Relaxed structures from a DFT study of the aqueous cleavage of the Al-O bond of Al(OH)2(H2O)-OSi(OH)3 (a cluster model of a silicate of Al) by HF2⁻; 3 further explicit waters

They can include metastable forms and fragments. Learned potentials proposed many of the starting structures.

An intermediate (1 Al, 2 F, 14 H, 10 O and 1 Si atoms, charge -1, singlet), relaxed in B3LYP-D4 in a continuum of water:
28
pbc="F F F"
O -1.949 -1.749 -0.775
Si -0.526 -1.198 -1.373
O -0.19 -2.04 -2.75
O -0.667 0.343 -1.953
O 0.633 -1.299 -0.272
Al 1.538 -0.457 0.981
O 0.256 -1.062 2.333
O 2.954 0.144 -0.327
O 1.88 1.271 -2.478
F 2.799 -1.298 1.807
F -2.145 -1.342 1.761
O -1.07 2.037 0.052
O 1.186 1.247 1.352
O -3.135 1.057 1.611
H -2.068 -1.633 0.211
H -0.101 -3.001 -2.675
H -0.266 1.781 0.577
H -2.809 0.117 1.687
H 3.557 -0.553 -0.63
H 0.318 -0.671 3.218
H 1.88 2.239 -2.429
H 1.831 1.885 1.017
H -0.887 1.022 -1.247
H 2.599 0.588 -1.154
H -0.739 -1.159 2.108
H -1.837 1.731 0.594
H 0.933 1.005 -2.377
H -3.975 0.997 1.133

The reactants' complex (1 Al, 2 F, 14 H, 10 O and 1 Si atoms, charge -1, singlet), relaxed in B3LYP-D4 in a continuum of water:
28
pbc="F F F"
O -1.53 2.122 0.147
Si -2.103 0.654 0.592
O -1.961 0.503 2.223
O -3.728 0.702 0.277
O -1.386 -0.546 -0.19
Al 0.111 -1.223 -0.804
O 0.311 -2.74 -1.682
O 1.605 -0.235 -0.362
O 0.321 -2.287 0.844
F 2.411 0.169 1.894
F -0.498 2.226 -2.217
O -0.08 -0.213 -2.476
O 0.342 -0.74 2.98
O 2.012 2.117 -1.557
H -1.152 2.199 -0.775
H -1.127 0.094 2.559
H -4.248 -0.074 0.53
H 0.265 -2.694 -2.645
H 1.78 0.625 -0.844
H 1.072 -2.899 0.884
H 0.295 -1.798 1.719
H 1.953 -0.097 0.62
H 0.612 -0.323 -3.145
H -0.279 0.789 -2.411
H 1.21 -0.324 2.663
H 0.495 -1.086 3.872
H 1.068 2.298 -1.816
H 2.227 2.78 -0.882

The reactants' complex (1 Al, 2 F, 14 H, 10 O and 1 Si atoms, charge -1, singlet), relaxed in B3LYP-D4 in a continuum of water:
28
pbc="F F F"
O -2.171 2.157 -0.056
Si -2.228 0.584 0.404
O -1.672 0.461 1.941
O -3.829 0.166 0.49
O -1.43 -0.372 -0.608
Al 0.142 -0.97 -1.106
O 0.503 -2.081 -2.426
O 1.551 -0.26 -0.117
O 0.012 -2.45 0.179
F -0.543 -1.795 2.518
F -0.146 2.783 -1.537
O 0.33 0.489 -2.386
O 1.904 -0.956 2.395
O 1.939 2.328 -0.085
H -1.391 2.435 -0.614
H -1.262 -0.411 2.202
H -4.347 0.248 -0.324
H 0.516 -3.023 -2.213
H 1.746 0.731 -0.153
H 0.749 -3.079 0.217
H -0.24 -2.224 1.145
H 1.71 -0.549 0.836
H 1.126 0.511 -2.938
H 0.137 1.446 -2.081
H 0.974 -1.263 2.585
H 1.161 2.621 -0.64
H 2.031 -0.16 2.933
H 2.727 2.631 -0.56
